Simulation summary

Crystal & Case & Theory & Remark & Result \\
\hline
H$_3$O⁺-assisted hydrolysis of Si(OH)$_2$F–OSi(OH)$_3$ (a cluster mimicking SiO$_2$) at the Si–O bond in water & 2 additional explicit water molecules, 1 M etchant, associative mechanism & LC-ωPBE-D3(BJ)/SMD//B3LYP-D4 & this method missed its lab check; in ωB97M-V/SMD it lies below a neighboring minimum, so is no barrier from that side; probably too high, as the hydronium must stay beside the bond & Gibbs energy of the third activated complex (breaking of the Si-O bond and transfer of H) minus that of the separated reactants at 25 °C 79.2 kJ/mol \\
aqueous hydrolysis of the Si-O bond of Si(OH)$_2$-O in the ring Si(OH)$_2$O(SiH$_2$O) (a cluster model of strained SiO$_2$) & microsolvated by 3 additional waters, in pure water, associative channel & ωB97M-V/SMD//B3LYP-D4 & this method missed its lab check; no saddle was found, so a constrained structure stands in for it & relative Gibbs energy of TS3 (Si-O scission, 25 °C, separated reactants = 0) 30.6 kJ/mol \\
the aqueous cleavage of the Si-N bond of Si(NH2)2-NH in the ring Si(NH2)2NH(SiH2NH)3 (a cluster model of silicon nitride) by water & 3 further explicit waters, in pure water, associative path & PBE0-D3(BJ)/SMD//B3LYP-D4 & this method missed its lab check; in ωB97M-V/SMD it lies below a neighboring minimum, so is no barrier from that side & Gibbs free energy of TS3 (H transfer) relative to the separated reactants at 25 °C 31.6 kJ/mol \\
neutral Si–O bond hydrolysis in Si(OSiH$_3$)F$_2$–OSiH$_3$ (SiO$_2$ cluster model) in water & microsolvated by 2 additional waters, in pure water, associative channel & DLPNO-CCSD(T)/CBS//B3LYP-D4 plus ωB97M-V/SMD solvation & this method missed its lab check; in ωB97M-V/SMD it lies below a neighboring minimum, so is no barrier from that side & Gibbs free energy of TS3 (H transfer) relative to the separated reactants at 25 °C 60.1 kJ/mol; Gibbs free energy of the fourth transition state (Si-O bond cleavage) relative to the separated reactants at 25 °C 55.3 kJ/mol \\
H$_3$O⁺-assisted hydrolysis of SiF$_3$–OSiH$_3$ (a cluster mimicking SiO$_2$) at the Si–O bond in water & 2 additional explicit water molecules, 1 M etchant, associative mechanism & DLPNO-CCSD(T)/CBS//B3LYP-D4 plus ωB97M-V/SMD solvation & this method missed its lab check; in ωB97M-V/SMD it lies below a neighboring minimum, so is no barrier from that side; probably too high, as the hydronium must stay beside the bond & relative Gibbs energy of TS3 (Si-O scission, 25 °C, separated reactants = 0) 68.1 kJ/mol \\
hydrolytic cleavage of the silicon–carbon bond of the low-k organosilicate model compound Si(OH)$_3$-CH$_3$ by H$_3$O⁺ in aqueous acid & 4 additional explicit water molecules, 1 M etchant, dissociative pathway & LC-ωPBE-D3(BJ)/SMD//B3LYP-D4 & this method missed its lab check; no saddle was found, so a constrained structure stands in for it; probably too high, as the hydronium must stay beside the bond & ΔG of TS3 vs. separated reactants (Si-O bond forming, 2 H transfers, 25 °C) 152.4 kJ/mol \\
Ta-O cleavage by aqueous acetic acid in a TaO(OH)$_2$-OTaO(OH)$_2$ cluster representing Ta$_2$O$_5$ & 3 additional explicit water molecules, 1 M etchant, pathway in which the metal first binds the incoming group & r2SCAN-D4/SMD//B3LYP-D4 & this method missed its lab check; in ωB97M-V/SMD it lies below a neighboring minimum, so is no barrier from that side; includes the metal's uptake of water; the metal may hold too few waters; forms with a further bridge, which can be much lower, were left out & Gibbs free energy of TS3 (H transfer) relative to the separated reactants at 25 °C -71.7 kJ/mol \\
aqueous reaction Si(OH)F$_2$-OH + HF$_2$⁻ (Si–O bond scission) & 3 additional explicit water molecules, 1 M etchant, associative mechanism & PBE0-D3(BJ)/SMD//B3LYP-D4 & this method missed its lab check & relative Gibbs energy of TS3 (Si-O scission, 25 °C, separated reactants = 0) 24.2 kJ/mol; Gibbs free energy change from the separated reactants to the product complex at 25 °C -16.9 kJ/mol \\
Ge–Ge bond cleavage by water in the Ge cluster model Ge(OH)$_2$F-GeH$_3$ in the aqueous phase & microsolvated by 3 additional waters, in pure water, associative channel & r2SCAN-D4/SMD//B3LYP-D4 & this method missed its lab check; in ωB97M-V/SMD it lies below a neighboring minimum, so is no barrier from that side & Gibbs free energy of TS3 (H transfer) relative to the separated reactants at 25 °C 138.9 kJ/mol \\
aqueous cleavage of the Ti-N bond of Ti(OH)3-NHTi(OH)3 (a cluster model of the oxidised surface of a nitride of Ti) by HF2⁻ with NH4⁺ & explicit solvation by 3 extra waters, 1 molar etchant in preassociated form, bond from metal to entering group formed first & PBE0-D3(BJ)/SMD//B3LYP-D4 & this method missed its lab check; no saddle was found, so a constrained structure stands in for it; includes the metal's uptake of water; the metal may hold too few waters; forms with a further bridge, which can be much lower, were left out & relative Gibbs energy of TS3 (Ti-N scission, 25 °C, separated reactants = 0) -48.3 kJ/mol \\
H$_3$O⁺-assisted hydrolysis of GeH$_2$(OH)–SeGeH$_3$ (a cluster mimicking GeSe) at the Ge–Se bond in water & 3 additional explicit water molecules, 1 M etchant, associative mechanism & ωB97M-V/SMD//B3LYP-D4 & this method missed its lab check; in ωB97M-V/SMD it lies below a neighboring minimum, so is no barrier from that side; probably too high, as the hydronium must stay beside the bond & Gibbs energy of the third activated complex (breaking of the Ge-Se bond and transfer of H) minus that of the separated reactants at 25 °C 68.4 kJ/mol \\
the aqueous cleavage of the Si-Si bond of Si(SiH3)2F-SiH3 (a cluster model of silicon) by water (helped by NH3) & 3 further explicit waters, etchant at 1 mol/L, associative path & ωB97M-V/SMD//B3LYP-D4 & this method missed its lab check; in ωB97M-V/SMD it lies below a neighboring minimum, so is no barrier from that side & Gibbs free energy of TS3 (H transfer) relative to the separated reactants at 25 °C 42.7 kJ/mol \\
aqueous cleavage of the Si-N bond of Si(OSi(OH)3)(OH)2-NHSiH3 (a cluster model of nitride with silica on it) by OH⁻ with N(CH3)4⁺ & 1 M pre-complexed etchant, +3 explicit H2O, associative route & LC-ωPBE-D3(BJ)/SMD//B3LYP-D4 & this method missed its lab check; in ωB97M-V/SMD it lies below a neighboring minimum, so is no barrier from that side & relative Gibbs energy of TS3 (Si-N scission, 25 °C, separated reactants = 0) 0.4 kJ/mol \\
HF$_2$⁻-mediated V–O bond scission in the V$_2$O$_5$ model cluster VO(OH)$_2$-OVO(OH)$_2$ in water & 3 additional explicit water molecules, 1 M etchant, pathway in which the metal first binds the incoming group & ωB97M-V/C-PCM//B3LYP-D4 & this method missed its lab check; in ωB97M-V/SMD it lies below a neighboring minimum, so is no barrier from that side; includes the metal's uptake of water; the metal may hold too few waters; forms with a further bridge, which can be much lower, were left out & Gibbs free energy of TS3 (H transfer) relative to the separated reactants at 25 °C -0.5 kJ/mol \\
aqueous cleavage of the Si-C bond of SiH-CH2 at a corner of the cage Si4(CH2)6, whose other corners bear H (a cluster model of SiC) by acid hydrolysis with H3O⁺ & 3 additional explicit water molecules, 1 M etchant, dissociative pathway & ωB97M-V/C-PCM//B3LYP-D4 & this method missed its lab check; no saddle was found, so a constrained structure stands in for it; in ωB97M-V/SMD it lies below a neighboring minimum, so is no barrier from that side; probably too high, as the hydronium must stay beside the bond & free energy of the third transition state (Si–O bond forming, hydrogen transfer) with respect to the isolated reactants at 25 °C 174.7 kJ/mol \\
the aqueous cleavage of the Si-O bond of Si(OH)2F-OH by water & 3 further explicit waters, in pure water, associative path & PBE0-D3(BJ)/SMD//B3LYP-D4 & this method missed its lab check; in ωB97M-V/SMD it lies below a neighboring minimum, so is no barrier from that side & Gibbs free energy of TS3 (H transfer) relative to the separated reactants at 25 °C 37.6 kJ/mol \\
the aqueous cleavage of the Si-Si bond of Si(OH)3-Si(SiH3)(GeH3)2 (a cluster model of SiGe) by HF & 3 further explicit waters, etchant at 1 mol/L, associative path & LC-ωPBE-D3(BJ)/SMD//B3LYP-D4 & this method missed its lab check; in ωB97M-V/SMD it lies below a neighboring minimum, so is no barrier from that side & Gibbs free energy of TS3 (H transfer) relative to the separated reactants at 25 °C 50.8 kJ/mol \\
In–O bond cleavage in InF$_2$(H$_2$O)-OIn(OH)$_2$(H$_2$O) (a cluster model of In$_2$O$_3$) by H$_2$O$_2$ in aqueous solution with the reagent's O–O bond left intact & 3 additional explicit water molecules, 1 M etchant, pathway in which the metal first binds the incoming group & ωB97M-V/SMD//B3LYP-D4 & this method missed its lab check; a structure keeps a stray imaginary mode; includes the metal's uptake of water; the metal may hold too few waters; forms with a further bridge, which can be much lower, were left out & relative Gibbs energy of TS3 (In-O scission, 25 °C, separated reactants = 0) -24.2 kJ/mol \\
Si-N bond cleavage in Si(NH$_2$)F$_2$-N(SiH$_3$)$_2$ (silicon nitride cluster model) by HO$_2$⁻ in water, O-O bond of HO$_2$⁻ retained & 3 additional explicit water molecules, 1 M etchant, associative mechanism & PBE0-D3(BJ)/SMD//B3LYP-D4 & this method missed its lab check; the vibrations don't confirm a saddle & G(TS3, Si-O forming) − G(separated reactants) at 25 °C 9.8 kJ/mol \\
the aqueous cleavage of the W-O bond of WO2(OH)-OWO2OH (a cluster model of WO3) by H3PO4 & no further explicit waters, etchant at 1 mol/L, a path on which the metal first binds the new group & r2SCAN-D4/SMD//B3LYP-D4 & this method missed its lab check; in ωB97M-V/SMD it lies below a neighboring minimum, so is no barrier from that side; includes the metal's uptake of water; the metal may hold too few waters; forms with a further bridge, which can be much lower, were left out & relative Gibbs energy of TS3 (W-O scission, 25 °C, separated reactants = 0) -3.6 kJ/mol \\
the aqueous cleavage of the In-As bond of In(OH)2(H2O)-AsH2 (a cluster model of InAs) by H2SO4 & 3 further explicit waters, etchant at 1 mol/L, its parts already together, a path on which the metal first binds the new group & ωB97M-V/C-PCM//B3LYP-D4 & this method missed its lab check; includes the metal's uptake of water; the metal may hold too few waters & relative Gibbs energy of TS3 (In-As scission, 25 °C, separated reactants = 0) -46.6 kJ/mol; Gibbs free energy change from the separated reactants to the product complex at 25 °C -75.1 kJ/mol \\
H$_3$PO$_4$ attack on a Hf(OH)F$_2$-OHf(OH)$_3$ cluster representing HfO$_2$ with Hf–O bond rupture in aqueous medium & 3 additional explicit water molecules, 1 M etchant, pathway in which the metal first binds the incoming group & PBE0-D3(BJ)/SMD//B3LYP-D4 & this method missed its lab check; no saddle was found, so a constrained structure stands in for it; in ωB97M-V/SMD it lies below a neighboring minimum, so is no barrier from that side; includes the metal's uptake of water; the metal may hold too few waters; forms with a further bridge, which can be much lower, were left out & relative Gibbs energy of TS3 (Hf-O scission, 25 °C, separated reactants = 0) -95.4 kJ/mol \\
Si–Si bond rupture in aqueous medium with HF as the etching species (silicon represented by the cluster SiF$_3$–SiH(SiH$_3$)$_2$) & 3 additional explicit water molecules, 1 M etchant, associative mechanism & PBE0-D3(BJ)/SMD//B3LYP-D4 & this method missed its lab check; no saddle was found, so a constrained structure stands in for it & ΔG of TS3 vs. separated reactants (Si-O bond forming, 2 H transfers, 25 °C) 87.5 kJ/mol \\
water-induced rupture of the Si–Si bond in the model SiGe cluster Si(OH)$_3$-Si(SiH$_3$)(GeH$_3$)$_2$ in aqueous medium & microsolvated by 3 additional waters, in pure water, associative channel & LC-ωPBE-D3(BJ)/SMD//B3LYP-D4 & this method missed its lab check; in ωB97M-V/SMD it lies below a neighboring minimum, so is no barrier from that side & Gibbs free energy of TS3 (H transfer) relative to the separated reactants at 25 °C 55.5 kJ/mol \\